Computed values

1. CaF2 (Pnma), compare: structure: RPBE against the same structure relative energy ΔE_RPBE with respect to the trial's reported lower-energy structure 60 meV atom⁻¹
2. Li4MoO5 (P-1), compare: structure: RPBE against the same structure relative energy ΔE_RPBE with respect to the trial's reported lower-energy structure 49 meV atom⁻¹
3. magnesium metaphosphate (C2), compare: structure: RPBE against the same structure relative energy ΔE_RPBE with respect to the trial's reported lower-energy structure -15 meV atom⁻¹
4. BaAl2Si2 (I4/mmm), compare: structure: RPBE against the same structure relative energy ΔE_RPBE with respect to the trial's reported lower-energy structure 11 meV atom⁻¹
5. LaIrP (I4_1md), compare: structure: RPBE against the same structure relative energy ΔE_RPBE with respect to the trial's reported lower-energy structure 34 meV atom⁻¹